Simulation summary

- Si(110), with one F on each top Si atom, etch step (*Si)(*SiF)SiF2 + HF(g) → (*SiF)SiF3 + *SiH (HF breaking the Si-Si back bond; once the site has reacted with 1 F2), 1.25 nm² cell: rev-vdW-DF2//r2SCAN+rVV10 (remark: not checked against measurements) adsorption energy of the pre-reaction complex (negative if exothermic) -0.26 eV, ΔE (separated reactants → product) -1.87 eV
- hydroxylated α-cristobalite SiO2(101) surface with a single-silanol density of 4.9 OH/nm², etch step (*CH2)2(*O)SiF + H(g) → (*CH2)(*O)SiF• + *CH3 (H• breaking the Si-C back bond, from the C side; CH2 in place of two of the site's O neighbours), lateral cell area of 1.63 nm²: rev-vdW-DF2//r2SCAN+rVV10 (remark: not checked against measurements) adsorption energy of the unreacted molecule (negative = exothermic) -0.07 eV
- chlorine-passivated silicon (001) surface with 2×1 periodicity, reaction SiH3(g) + Cl* → SiH3Cl(g) (abstraction by a radical) at a surface Ge atom next to Ge, 2.36 nm² slab cell: HSE06-D3(BJ)//r2SCAN+rVV10 (remark: not checked against measurements) precursor-state adsorption energy before reaction (negative = bound) -0.19 eV, overall reaction energy, from separated reactants to separated products -1.01 eV, reaction energy from separated reactants to adsorbed products, before desorption -1.35 eV, desorption energy of the gaseous product 0.33 eV